With r2SCAN meta-GGA, we obtain for In solute at a Σ17 [001](410) symmetric tilt GB in fcc Cu (one solute per 0.79 nm² of boundary area) (remark: this method missed its lab check) a segregation energy from a substitutional site in bulk Cu (negative if bound) (most stable site) of -1.13 eV.

With r2SCAN meta-GGA, we obtain for Ru at the coincidence interface of Cu(111) with β-Si3N4(0001) (one solute atom per 0.50 nm², matched at 9:1 surface cells, rotated by 0°, Si3N4 strained by -0.3% and -0.3%) (remark: not checked against measurements; an idealized interface, with no sites tried inside the Si3N4) a segregation energy from a substitutional site in bulk Cu (negative if bound) (most stable site) of -0.43 eV.

With GGA-PBEsol, we obtain for Ag at the coincidence interface of Cu(111) with C-terminated 3C-SiC(-1-1-1) (one solute atom per 0.72 nm², matched at 13:9 surface cells, rotated by 13.9°, SiC strained by -1.4% and -1.4%) (remark: not checked against measurements; an idealized interface, with no sites tried inside the SiC) a segregation energy from a substitutional site in bulk Cu (negative if bound) (most stable site) of -0.04 eV.

Calculations on aluminum at the coincidence-lattice interface of copper (111) with the nitrogen-terminated (0001) face of WC-type TaN (solute coverage 1 atom per 0.66 nm², 4:3 coincidence cell, 30° rotation, TaN strained -0.6% and -0.6%) with RPBE (remark: not checked against measurements; an idealized interface, with no sites tried inside the TaN) yield a segregation energy from a substitutional site in bulk Cu (negative if bound) (most stable site) of -0.58 eV.

With r2SCAN meta-GGA, we obtain for Ru at the coincidence interface of Cu(111) with N-terminated TiN(111) (substituting on the most compressed Cu site, one solute atom per 0.66 nm², matched at 4:3 surface cells, rotated by 30°, TiN strained by -2.4% and -2.4%) (remark: not checked against measurements; an idealized interface, with no sites tried inside the TiN; the two sides sheared, so it depends on the coverage) a segregation energy from a substitutional site in bulk Cu (negative if bound) of 0.69 eV.